r2SCAN ΔSCF on r2SCAN+rVV10 geometries run on RuAl(110) (clean surface), surface Ru atom (bonded to 6 Al and 4 Ru, and to 2 O of the adsorbate; 0.1 Å above the adsorbate-free surface's top heavy atom) beside reacted O3 (split into 3 × O (on Al and Ru)), coverage 1.00 × 10¹⁴ cm⁻² (remark: its lab check passed, but had no case like this; its calibration, in a metal, may not carry over; other products may be lower) finished: Ru 3d5/2 BE (vs. E_F, one-point calibration to experiment) = 279.49 eV
RPBE ΔSCF on r2SCAN+rVV10 geometries run on bare W(110) slab, Si atom (in SiH; bonded to H, and to 3 W of the surface) of reacted SiH4 (split into SiH3 (on W) and H (on W)), coverage 0.88 × 10¹⁴ cm⁻² (remark: not checked against measurements; other products may be lower) finished: shift in Si 2p3/2 core ionisation energy (binding energy plus adsorbate-free surface work function) relative to silicon attached to 4 H in SiH4 gas = -2.64 eV
ωB97X-D3(BJ) run on gas-phase protonolysis TS for WF6 + HCl → WClF5 + HF, singlet pathway finished: abs(ν_imag) = 513 cm⁻¹, sum of Hirshfeld charges on the atoms of the first reactant = -0.05 e
transition-state theory on r2SCAN+rVV10 run on Ru(0001) (clean surface), (diethylamino)trimethylsilane adsorbed, supercell area 1.01 nm², p_gas = 10 Pa finished: log10(θ) at adsorption-desorption equilibrium for the intact molecule, 250 °C, reactions ignored = -1.8
transition-state theory on ωB97M-V//r2SCAN+rVV10 run on AlN (000-1) face covered with adsorbed hydrogen, reaction SiH4(g) + H* → SiH3* + H2(g) (exchange with a surface group; the molecule's H atom bonds to the surface group's H atom, and the rest of the molecule stays on the surface) at a surface N atom, H coverage of 3/4 monolayer, surface supercell of 1.00 nm² (remark: not checked against measurements) finished: decadic logarithm of the rate per available site in 1/s, from the gas phase over the barrier, at 1 Torr and 1100 °C = 0.6, decadic logarithm of the rate per available site in 1/s, from the gas phase over the barrier, at 1 Torr and 1350 °C = 1.0, decadic logarithm of the rate per available site in 1/s, from the gas phase over the barrier, at 1 Torr and 1600 °C = 1.3, log10[k(1100 °C)/s⁻¹], starting from the adsorbed state = 8.1
r2SCAN + Boltzmann transport run on H-covered NiAl(110) (CsCl structure type), 7.5 H atoms nm⁻², random deposition followed by annealing, configurational average (2 samples), supercell area A = 93 Å² (remark: this method missed its lab check on pure metals; the samples are probably one ordered structure) finished: drift-momentum loss fraction 1 − p on electron scattering (specular = 0) = 0.783, (ρ_film − ρ_0)·t/2 for a thick film with two identical surfaces, averaged over current directions = 10.85 μΩ cm nm, one surface's contribution to (ρ − ρ_0)d in a thick film with current along [001] = 8.05 μΩ cm nm, one surface's contribution to (ρ − ρ_0)d in a thick film with current along [1-10] = 13.65 μΩ cm nm
r2SCAN run on amorphous In-Ga-Zn-O (In:Ga:Zn = 1:1:2), Ga atom (bonded to 4 O; 3.43 Å from the defect) at an O vacancy (charge +2; the missing O was bonded to 1 In and 2 Ga; nearest metals In at 2.2 Å, Ga at 3.0 Å, Ga at 3.0 Å, Zn at 3.1 Å and Ga at 3.4 Å) (remark: not checked against measurements; a learned potential made the glass; without the cell's charged background, about 0.2 eV higher per unit of positive charge; with the core hole its sign may differ) finished: initial-state contribution to the Ga 1s binding energy shift from the average over Ga atoms in the defect-free film = -0.02 eV, initial-state chemical shift of the Ga 1s XPS binding energy from the same atom's defect-free value = 0.04 eV
CCSD(T)//ωB97X-D3(BJ) run on gaseous SiH3(NiPr2), name: (diisopropylamino)silane (DIPAS) (remark: not checked against measurements) finished: ionization energy without geometry relaxation = 8.13 eV, AIE = 7.73 eV
r2SCAN run on Rh [Fm-3m, cubic], Ni diffusion via vacancies, Rh-site substitutional–vacancy pair, vacancy also on the Rh site finished: Q_Bader(Ni), lowest-energy state = 0.26 e, magnetic moment of Ni in the lowest-energy state = 0.83 μ_B, relaxation volume in the lowest-energy state = -7.3 Å3, shortest Ni-Rh distance in the lowest-energy state = 2.66 Å
r2SCAN run on WC [P-6m2, hexagonal], Ni diffusion via vacancies, W-site substitutional–vacancy pair, vacancy also on the W site (remark: not checked against measurements; activation energies built on it missed their lab check) finished: E_m in the (001) plane = 3.38 eV, upper bound on the barrier to 3D long-range migration, E_m = 4.24 eV, E_saddle,max (solute hops) − E_min (solute–vacancy pair) = 2.09 eV
r2SCAN run on IrAl [Pm-3m, cubic], isolated [110] nanowire with a diameter of 1.53 nm, made, 58-atom Al29Ir29 repeat unit finished: N_broken/N_bulk for bonds no longer than 3.11 Å in the ideal cut = 18 %, proportion of under-coordinated atoms in the unrelaxed, as-cut geometry = 55 %
r2SCAN+rVV10 run on single Rh adatom on suspended graphene containing a divacancy with its 4 edge atoms alternately replaced by N and O, at its adsorption site (remark: this method missed its lab check) finished: atom-to-midplane distance of the sheet = 1.13 Å
harmonic transition-state theory on r2SCAN+rVV10//rev-vdW-DF2 run on SiO* → O* + Si* on Al-terminated Al3Ta(110) (remark: the same calculation in rev-vdW-DF2 missed its lab check on barriers) finished: decadic logarithm of the forward rate coefficient in s⁻¹ at 200 °C = 11.4, decadic logarithm of the forward rate coefficient in s⁻¹ at 300 °C = 11.6, decadic logarithm of the forward rate coefficient in s⁻¹ at 400 °C = 11.8, log10(k_rev/s⁻¹) at 300 °C, per site at unit coverages = 8.3, log10 of the reaction probability per incident gas molecule at 300 °C = 0.0
r2SCAN run on GaN, complex of an As dopant on a N site and an O dopant on a N site, charge state +1 (remark: such values missed their lab check, which had only other elements) finished: Ga 2p binding energy shift relative to defect-free bulk in the initial-state approximation (single atom 1.4 Å from the defect centre) = 0.93 eV, Ga 2p binding energy shift relative to defect-free bulk in the initial-state approximation (single atom 2.4 Å from the defect centre) = 0.51 eV, initial-state E_B(defective) − E_B(pristine) for Ga 2p, averaged over 2 atoms 2.5 Å from the defect center = 0.85 eV, initial-state ΔE_B(Ga 2p) w.r.t. perfect crystal (avg. of 2 atoms at r = 3.4 Å from defect center, lower-valued of 2 site types at this r) = 0.41 eV, initial-state ΔE_B(Ga 2p) w.r.t. perfect crystal (one atom at r = 3.4 Å from defect center, higher-valued of 2 site types at this r) = 0.76 eV
optB88-vdW//r2SCAN+rVV10 run on amorphous Ta2O5 with 4.7×10¹⁴ OH/cm², reaction O-H* + MoO2Br2 → O-MoOBr2(OH)*, lateral cell area: 1.27 nm² (remark: r2SCAN+rVV10 missed its lab check on barriers; a higher saddle may lie on the way; includes a surface proton's move; one patch of a glass that a learned potential made; other bonds change too; the slab has a lower form) finished: activation barrier relative to the adsorbed state = 0.18 eV
r2SCAN run on one H atom captured in an O vacancy in a-InGaZnO_x (In:Ga:Zn = 4:1:1) (remark: a learned potential made the glass; not checked against measurements) finished: σ(ΔE) over sites per H for vacancy filling from H2(g), q_empty = 0, q_filled = +1, E_F = E_CBM = 0.24 eV, σ(ΔE) over sites per H for vacancy filling from H2(g), q_empty = +2, q_filled = +1, E_F = E_CBM = 0.46 eV